HSE06 hybrid DFT predicts that a neutral P vacancy in LiBaP (P63/mmc) (24-atom cell) has a calculated largest spacing between adjacent energy levels near the Fermi level of 0.727 eV and a calculated energy gap between occupied and unoccupied states of 0.000 eV.

vdW-DF3-opt1 predicts that S substituting for I in Cu2HgI4 (P-42m) (1 in 16) has a calculated energy gap between occupied and unoccupied states of 0.000 eV.

HSE06 hybrid DFT predicts that W replacing Ta (W_Ta) (8-fold site) in Ta4Al3 (P6/mmm) (1 in 16) has a substitutional energy of 0.7 eV.

DFT (PBEsol) predicts that Zr4CoAg(110) surface (P4/mmm) (6.8 Å film) has a γ_surf of 1.9 J/m².

DFT-LDA predicts that InGa4As2Sb3(11-20) surface (R3m) (4.3 Å film) has a calculated energy band gap of 1.1 eV.

SevenNet-0 (machine-learned potential) predicts that Mg2Y (I41/amd) has a lowest zone-centre optic mode frequency (negative when imaginary) of 54.83 1/cm.

HSE06 hybrid DFT gives In3Al2Sb5(11-20) surface (R3m) (4.5 Å film) a γ_surf of 0.4 J/m².

HISS predicts that Cu replacing Ir (Cu_Ir) in Ti6IrPd (Pm-3) (1 in 4) has a N(E) within ~0.4 eV of EF of 0.750 states/eV per atom.